DFT results

a Ga vacancy near the interface between Al2O3 and In0.5Ga0.5As(110) (1.0 Å into the In0.5Ga0.5As from interface 1, the upper (110) face of In0.5Ga0.5As against Al2O3, at a site bonded to 3 As + 1 O) was studied in TASK (remark: one site in one model; a metastable level in HSE06; the defect moves or rebonds away from this site; includes a wider rearrangement of the stack; not converged with the cell's size; the same calculation in HSE06 missed its lab check), where its transition level above valence band of In0.5Ga0.5As (+1/0) equals 0.34 eV.